compound, system, theory, remark, result
cubic diamond (carbon), "substitutional Te, net charge +2 e", DFT (r2SCAN), -, off-centre shift of tellurium relative to the lattice site 0.00 angstrom
perovskite SrZrO3, "(111) film at 0% biaxial strain, space group Pnma, pseudocubic axes a ≤ b ≤ c, single domain at 0 K and fixed strain", DFT-PBEsol, not checked against measurements, lowest principal static dielectric constant 34.9; principal static dielectric constant ε_2 (ε_1 ≤ ε_2 ≤ ε_3) 38.1; maximum static dielectric eigenvalue ε_max 39.7
aqueous cleavage of the Si-H bond of Si(OSiH3)(SiH3)2-H (a cluster model of silicon's native oxide) by water, "3 additional explicit water molecules, pure water, associative mechanism", ωB97M-V/SMD//B3LYP-D4, "this method missed its lab check; in ωB97M-V/SMD it lies below a neighboring minimum, so is no barrier from that side", "Gibbs activation energy ΔG‡ of TS1 measured from the separate reactants (2 H transfers with formation of the Si-O bond, 25 °C) 91.3 kJ mol⁻¹"
gas-phase dissociative ionization e⁻ + PH2(OiPr) → PH2⁺ + OiPr + 2 e⁻, -, CCSD(T)//ωB97X-D3(BJ), not checked against measurements, 0 K thermochemical threshold energy 13.23 eV